Calculated properties

(010)-oriented Ce₂Ni₂Sn surface (Immm, No. 71), 8.6 Å thick layer; GGA-PBEsol; WF 3.98 eV